First-principles data

When the CoIr₂Sc₃ (010) surface (space group No. 65) (13.4 Å thin film) is calculated with PET-OMat-S (machine-learned potential), the surface energy σ is 1.73 J m-2.
We ran HSE06+D3(BJ) on β-SeO₂ (space group No. 26) and found that its calculated largest spacing between adjacent energy levels near the Fermi level is 5.192 eV and its calculated energy of the lowest unoccupied state relative to the highest occupied state is 5.192 eV.
When MoTi₇C₄ (space group No. 160) is calculated with LDA, the electronic DOS in a window of about ±0.4 eV centered on the Fermi energy is 0.678 states/eV per atom.
We ran r2SCAN on a neutral Ir vacancy in IrRh (space group R-3m) (32-atom cell) and found that its electronic DOS in a window of about ±0.4 eV centered on the Fermi energy is 1.104 states/eV per atom.
When the (0001) surface of Pd (space group R-3m) (20.4 Å film) is calculated with MS1, the electronic DOS in a window of about ±0.2 eV centered on the Fermi energy is 1.948 states/eV per atom.
We ran r2SCAN on CsAgCdTe2 (space group I-4m2) and found that its formation energy per atom is -0.73 eV atom⁻¹.
We ran r2SCAN on K incorporated on the Ba sublattice (site 2 of 2) in TaCoBa₄O₈ (space group No. 65) (1 in every 12 substituted) and found that its a-axis length is 5.812 Å, its unit cell dimension b is 13.08 Å, its unit cell dimension c is 5.793 Å, its average of the 9 shortest interatomic distances from the doping site is 2.870 Å and its change in cell volume per atom is -0.833 %.
When Cd substituting for B in Ba2MgB2O6 (space group R-3m) (1 in 8) is calculated with HSE06, the calculated largest spacing between adjacent energy levels near the Fermi level is 4.718 eV, the calculated energy of the lowest unoccupied state relative to the highest occupied state is 0.000 eV, the total spin magnetic moment of the cell is 1 μB and the maximum atom-resolved spin moment is 0.213 μB.